Computed values

According to HSE, O-site C in triclinic ordered Hf<sub>0.5</sub>Zr<sub>0.5</sub>O<sub>2</sub> (P-1) (at the 2i position of the ordered alloy, a site surrounded by 1 Hf, 2 Zr and 1 O atoms at 2.20 Å on average) has a nearest-neighbor C-O distance (charge state +2) of 1.44 Å, an off-center displacement of C (charge state +2) of 1.27 Å, a nearest-neighbor C-O distance (charge state +1) of 1.40 Å, an off-center displacement of C (charge state +1) of 0.97 Å, a nearest-neighbor C-O distance (charge state 0) of 1.53 Å and an off-center displacement of C (charge state 0) of 0.92 Å.